Computed values

With DFT-PBE, we obtain for cubic perovskite yttrium orthoaluminate [Pm-3m, No. 221] an effective mass of electrons of 0.46 mₑ.
Calculations on copper antimony ditelluride (CuSbTe2) [Pmn21, No. 31] with PBE+D3(BJ) yield an enthalpy of formation of 0.09 eV/atom.
With PBEsol+D3(BJ), we obtain for SrCaAsCl [Pmmm, No. 47] an enthalpy of formation of -1.70 eV/atom.
With PBE+U, we obtain for EuIr6Ge4 [P-6m2, No. 187] an enthalpy of formation of -0.40 eV/atom.